DFT results

[WC] TiPtAl (P6₃/mmc), neutral vacant titanium site (Vac_{Ti}), 36-site supercell, all Δμ = 0 relative to the elemental phases (remark: doubtful: it includes the strain energy of another functional's geometry): formation energy E_f = 2.05 eV
[PET-OMat-S (machine-learned potential)] NaSr4B3N6 (Im-3m), neutral Sr interstitial, 28-atom cell, from the pure elements: formation energy E_f = 5.57 eV
[PET-MAD-S 1.6 (machine-learned potential)] LaScAl₂ (Fm3̄m), neutral scandium on the lanthanum site (Sc_{La}), 64-site supercell, all Δμ = 0 relative to the elemental phases: formation energy E_f = -0.07 eV
[r2SCAN] TiHf₂NbC₄ (R3m), neutral hafnium on the niobium site (Hf_{Nb}), 32-site supercell, all Δμ = 0 relative to the elemental phases: formation energy E_f = -0.78 eV